Q: What does DFT (r2SCAN) give for AlN in the wurtzite structure with 25% Mg and 25% Zr cation substitution and with doped and dopant-free cation planes alternating along c (stress-free, Al24Mg12Zr12N48 cell) (remark: the same calculation in HSE06 missed its lab check)?
A: The theoretical band gap (counting any defect levels) is 1.48 eV.

Q: What does DD-PBE0 on HSE06 geometries give for a Ta$_{Hf}$-Ga$_{Hf}$ pair in HfZrO$_{4}$ (Pc) (polar orthorhombic phase, Hf and Zr in alternate (001) planes, charge +1, spin 1/2, about C1 symmetry, nucleus: Zr with 7 O at 2.01 to 2.35 Å, 2.35 Å from the atom with the most spin) (remark: a lower, rearranged state exists; the isotropic part is numerically unsure by about 3 MHz; the isotropic part lacks core polarization)?
A: The isotropic ⁹¹Zr hyperfine coupling a is 5.01 MHz.

Task: estimate the LAK on r2SCAN geometries result for an In atom (bonded to 5 O and 1 H; to 5 O without the defect; 1.88 Å from the defect) at an O vacancy holding one H (charge -1; as H on metal; the missing O was bonded to 1 In and 2 Zn; nearest metals Zn at 1.6 Å, Zn at 1.8 Å, In at 1.8 Å, In at 2.8 Å and Zn at 2.8 Å) in In-Ga-Zn oxide (amorphous, 1:1:4 metal atomic ratio) (remark: such values missed their lab check, which had only other elements; a learned potential made the glass; metals trap two of the electrons, and in HSE06 such forms are almost never as stable as charge +1).
Answer: quadrupole coupling C_Q of ¹¹⁵In 244 MHz

Task: estimate the DFT (r2SCAN) result for an ordered alloy with Be on 1 of 16 Ge sites in Ge (Fd-3m) (neutral Ge15Be cell of symmetry F-43m, in shear on (111) along [11-2], other stresses relaxed).
Answer: true shear stress (at 42% shear strain) 6.04 GPa

Task: estimate the LAK on r2SCAN geometries result for an O atom (bonded to 1 In and 3 Zn; 3.27 Å from the defect) at an O vacancy with one H 3.5 Å away (charge -1; as H on metal; the missing O was bonded to 1 In and 3 Zn; the metals nearest to the vacant site are Zn at 1.5 Å, Zn at 2.0 Å, Zn at 2.1 Å, In at 2.1 Å and In at 3.5 Å) in amorphous In-Zn oxide (In:Zn = 1:3) (remark: such values missed their lab check; a learned potential made the glass; it may ionize in a larger cell; metals trap two of the electrons, and in HSE06 such forms are almost never as stable as charge +1).
Answer: quadrupole coupling C_Q of ¹⁷O 2.87 MHz

Q: What does DD-r2SCAN give for a Vac$_{N}$-Si$_{B}$ pair in cubic BN (F$\bar{4}$3m) (in its lowest form at each charge) (remark: not checked against measurements)?
A: The lowest principal value of the elastic dipole (positive if it expands the crystal) (charge 0) is -13.5 eV, the middle principal value of the elastic dipole (positive if it expands the crystal) (charge 0) is 18.9 eV and the highest principal value of the elastic dipole (positive if it expands the crystal) (charge 0) is 18.9 eV.

Q: What does r2SCAN+rVV10//rev-vdW-DF2 give for the reaction Ru(cymene)(chd)* → Ru(cymene)* + chd* on Ru(0001) precovered with 7.5 O per nm² (1.59 nm² cell, chd: 1,3-cyclohexadiene, cymene: p-cymene) (remark: the same calculation in rev-vdW-DF2 missed its lab check on clean surfaces' barriers; the path may rise further; only an estimate, as no saddle converged)?
A: The energy of the transition state relative to the gas-phase reactant is -0.60 eV.

Task: estimate the hybrid DFT (HSE06) result for the point defect Sr$_{Ga}$ in β-Ga$_{2}$O$_{3}$ (charge 0, spin 1/2, on the Ga site with 6 O at a mean 2.00 Å, about C1 symmetry, nucleus: O with 2 Ga at 1.90 to 2.09 Å and 1 Sr at 2.39 Å, with the most spin) (remark: a lower, rearranged state exists).
Answer: isotropic ¹⁷O hyperfine coupling a -86.6 MHz, axial ¹⁷O hyperfine coupling b (A∥ = a + 2b) -101 MHz, quadrupole coupling eQVzz/h of ¹⁷O -10.4 MHz, field-gradient asymmetry η 0.77, net spin on the atom (in its Voronoi cell) 0.657 electrons and net s spin on the atom (in its PAW sphere) 0.015 electrons

Task: estimate the PBE0-D3(BJ) on r2SCAN+rVV10 geometries result for the reaction Si-O + HCl → Si-Cl + H-O of one molecule with one Si-O bond in HfSiO$_{4}$ glass (at one 1.57 Å bond picked for a low transition state, with the attacked Si bonded to 4 O, and the leaving O to 1 Si and 1 Hf at an angle of 163° to the bond) (remark: a learned potential made the glass).
Answer: theoretical gap of the cell at Γ (before the molecule comes) 6.71 eV

Task: estimate the DLPNO-CCSD(T)/CBS//B3LYP-D4 plus ωB97M-V/SMD solvation result for Si-Si scission by HF(aq) (Si model cluster: Si(SiH$_{3}$)(OH)$_{2}$-SiH$_{3}$) (no further explicit waters, etchant at 1 mol/L, direct path with no adduct) (remark: this method missed its lab check; the change with temperature is unreliable).
Answer: log10 of the Eyring rate per bond in s⁻¹ (80 °C, 1 mol/L of etchant) -12.9

Task: estimate the r2SCAN+rVV10 on rev-vdW-DF2 geometries result for an ordered monolayer of the carboxylic acid C11H5F17O2 (R-COOH → RCOO* + H*, R = 1H,1H,2H,2H-perfluorodecyl, H* on a surface anion) on adsorbate-free hexagonal-phase La$_{2}$O$_{3}$(0001) (2.99 molecules per nm², 2 per cell) (remark: this kind of calculation missed its lab check; such changes were mostly too negative; includes a rearrangement of the surface).
Answer: change in work function on coating (the step in the vacuum level, with no band bending) 0.01 eV

Task: estimate the hybrid DFT (HSE06) result for the point defect W$_{Al}$ in corundum (Al$_{2}$O$_{3}$) (net spin 2 μB at charge +1 and 3 μB at charge 0) (remark: a lower state was found; such values missed their lab check).
Answer: emission width at 0 K (electron capture at charge +1) 0.76 eV and emission width at 0 K (hole capture at charge 0) 0.74 eV

Task: estimate the HISS result for the point defect Sb$_{Ga}$ in zinc-blende GaSb (net spin 1 μB at charge +1 and 0 μB at charge 0) (remark: such values missed their lab check).
Answer: emission width at 0 K (electron capture at charge +1) 0.07 eV and emission width at 0 K (hole capture at charge 0) 0.07 eV

Task: estimate the DFT (r2SCAN) result for a Zn atom (bonded to 4 O; 3.54 Å from the defect) at an O vacancy (charge +2; the missing O was bonded to 2 In and 2 Zn; nearest metals In at 2.4 Å, In at 2.5 Å, Zn at 2.6 Å, Zn at 2.6 Å and Zn at 3.4 Å) in amorphous In-Zn oxide (In:Zn = 1:5) (remark: not checked against measurements; a learned potential made the glass; without the cell's charged background, about 0.2 eV higher per unit of positive charge; with the core hole its sign may differ).
Answer: initial-state Zn 1s binding-energy shift (relative to its element's mean in the defect-free film) 0.17 eV and initial-state Zn 1s binding-energy shift (relative to the same atom without the defect) -0.05 eV

Task: estimate the HSE06 (relaxed in HSE06) result for interstitial H in amorphous In-Ga-Mg oxide (In:Ga:Mg = 1:1:1) (154-atom sample no. 5, Fermi level at the conduction band minimum, against ½H2) (remark: a learned potential made the glass; not checked against measurements).
Answer: formation energy at the most stable site (charge +1) -1.15 eV, formation energy at the most stable site (charge -1, counting only the hydride at -1) 0.43 eV and formation energy at the most stable site (charge -1, as a hydroxyl beside two trapped electrons) -0.30 eV

Task: estimate the rev-vdW-DF2 result for an ordered monolayer of the carboxylic acid C7HF5O2 (R-COOH → RCOO* + H*, R = pentafluorophenyl, H* on a surface anion) on adsorbate-free anatase TiO$_{2}$(101) (2.58 molecules per nm², 1 per cell) (remark: this kind of calculation missed its lab check).
Answer: monolayer thickness (from the uncoated surface's top atom to the molecules', not counting H) 5.1 Å

Task: estimate the HSE06 on r2SCAN+rVV10 geometries result for ZrO$_{2}$:Mg (Pca2₁, 6.25% cation-site substitution, 3.12% of O sites vacant for charge balance) (clamped to the polar phase's (001) plane at -2% biaxial strain, in its own lowest orientation, one quasi-random Zr30Mg2O62 cell) (remark: not checked against measurements).
Answer: energy relative to the monoclinic film 27.7 meV per formula unit

Q: What does r2SCAN ΔSCF on HSE06+D3(BJ) geometries give for an added F atom (bonded to 2 Hf at 2.07 to 2.18 Å with an angle of 100°; 1.0 Å into the amorphous HfO2 from the interface) at an O vacancy with added F (charge +1; 1.0 Å into the amorphous HfO2 from the interface) in a stack of amorphous HfO$_{2}$/monolayer MoS$_{2}$ stack (remark: atoms' shifts narrowly missed their lab check; one small model of the interface)?
A: The core-level F 1s binding energy (from the valence band maximum of monolayer MoS2, calibrated to one measured line) is 684.10 eV.

Task: estimate the LAK with a full core hole on r2SCAN geometries result for an O atom (neighbours Ga at 1.84 Å (which has 5 O), Ga at 1.96 Å (5 O), Ga at 1.98 Å (5 O), Ga at 2.21 Å (5 O)) in amorphous ternary oxide containing indium and gallium in a mole ratio of 1 to 5 (defect-free, quenched sample 8, 1 eV broadening, energy scale calibrated to ZnO's measured peak) (remark: not checked against measurements; a learned potential made the glass).
Answer: peak cross-section of the O K-edge absorption (1st of 3 peaks) 1.07 Mb, peak cross-section of the O K-edge absorption (2nd of 3 peaks) 0.85 Mb and peak cross-section of the O K-edge absorption (3rd of 3 peaks) 0.72 Mb

Q: What does transition-state theory on r2SCAN+rVV10 give for the etch step XeF2(g) → F (on 1 C) + XeF (on 1 C) (XeF2 breaking its Xe-F bond) on bare diamond(100) surface in its (2×1) symmetric-dimer reconstruction (1.01 nm² cell) (remark: not checked against measurements; r2SCAN+rVV10's magnetism here may be an artefact)?
A: The log10 of the rate of crossing the barrier in s⁻¹ (from the gas at 1 Torr, per free site, 600 °C) is 4.3, the log10 of the rate constant of crossing the barrier in s⁻¹ (from the adsorbed state, 25 °C) is 11.1, the log10 of the rate constant of crossing the barrier in s⁻¹ (from the adsorbed state, 250 °C) is 11.9 and the log10 of the rate constant of crossing the barrier in s⁻¹ (from the adsorbed state, 600 °C) is 12.3.

Q: What does PBEsol ΔSCF on HSE06 geometries give for an O atom (bonded to 3 Hf at 2.04 to 2.36 Å; 4.7 Å from the defect's centre; 3.3 Å into the amorphous HfO2 from the other interface) at an O vacancy (charge 0; 4.1 Å into the amorphous HfO2 from the interface) in a stack of HfO$_{2}$ on Al$_{2}$O$_{3}$ (both amorphous) (remark: atoms' shifts narrowly missed their lab check; one small model of the interface)?
A: The core-level O 1s binding-energy shift (relative to the mean line inside the amorphous HfO2 without the defect) is -0.35 eV, the initial-state part of the O 1s shift (relative to the mean line inside the amorphous HfO2 without the defect) is -0.23 eV and the final-state (screening) part of the O 1s shift (relative to the mean line inside the amorphous HfO2 without the defect) is -0.12 eV.

Task: estimate the r2SCAN+rVV10 result for the reaction O-H* + O-Mg(C5H5)* → (O)2Mg* + CpH (later ligand exchange; following O-H* + MgCp2 → O-Mg(C5H5)* + CpH; the grafted Mg is bonded to two O and one OH of the surface) on hydroxylated monoclinic HfO$_{2}$($\bar{1}$11), with 2.3 terminal OH and 2.3 bridging OH per nm² (1.31 nm² cell).
Answer: change in the cell's outward dipole (after the step, with any gaseous product gone, from the surface before the step) 0.58 e Å

Task: estimate the rev-vdW-DF2//r2SCAN+rVV10 result for the reaction O-Mn(EtCp)* + H2O + H2O → O-Mn(OH)* + EtCpH + H2O (co-reactant's ligand exchange; following O-H* + Mn(EtCp)2 → O-Mn(EtCp)* + EtCpH; the grafted Mn is bonded to one O and one OH of the surface) on silanol-terminated SiO$_{2}$(101) in the α-cristobalite structure, α$_{OH}$ = 4.9 OH/nm² (single silanols only) (1.63 nm² cell) (remark: r2SCAN+rVV10 missed its lab check on barriers).
Answer: activation barrier (from the adsorbed state) 0.93 eV, transition-state energy (relative to the separated reactants) -0.63 eV, reverse barrier (from the adsorbed products) 0.89 eV and overall barrier (largest rise from any state to a later one, desorption included) 1.74 eV

Task: estimate the DFT (r2SCAN) result for an In atom (bonded to 5 O; 3.31 Å from the defect) at interstitial H (charge -1; as a hydroxyl; nearest metals In at 2.5 Å, In at 2.6 Å, In at 2.8 Å, In at 2.9 Å and In at 3.3 Å) in amorphous ternary oxide containing indium and zinc in a mole ratio of 1 to 2 (remark: not checked against measurements; a learned potential made the glass; metals trap two of the electrons, and in HSE06 such forms are almost never as stable as charge +1; includes a lasting rearrangement of the glass; without the cell's charged background, about 0.2 eV higher per unit of positive charge; with the core hole its sign may differ).
Answer: initial-state In 1s binding-energy shift (relative to its element's mean in the defect-free film) 0.22 eV and initial-state In 1s binding-energy shift (relative to the same atom without the defect) 0.13 eV